{"compound": "reaction SnCl₃(NH₂)(g) + e⁻ → SnCl₃⁻(g) + NH₂⁺(g) + e⁻", "method": "B2GP-PLYP-D3(BJ)//ωB97X-D3(BJ)", "remark": "not checked against measurements", "thermochemical threshold at 0 K [eV]": 9.93}
{"compound": "gas-phase dissociative electron attachment e⁻ + AlCl3(SMe2) → AlCl2(SMe2)⁻ (as loosely held pieces) + Cl", "method": "r2SCAN-D4//ωB97X-D3(BJ)", "remark": "not checked against measurements", "thermochemical threshold at 0 K [eV]": 3.75}
{"compound": "dissociative electron attachment to gas-phase CF₃CHF yielding C₂HF₃⁻ + F", "system": "parent molecule: 1,2,2,2-tetrafluoroethyl radical", "method": "ωB97M-V//ωB97X-D3(BJ)", "remark": "not checked against measurements", "thermochemical threshold at 0 K [eV]": 3.49}
{"compound": "gas-phase dissociative ionization e⁻ + AlCl2(dmae) → AlCl2 + dmae⁺ (rearranged) + 2 e⁻", "system": "dmae: 2-dimethylaminoethoxo", "method": "B2GP-PLYP-D3(BJ)//ωB97X-D3(BJ)", "remark": "not checked against measurements", "thermochemical threshold at 0 K [eV]": 10.99}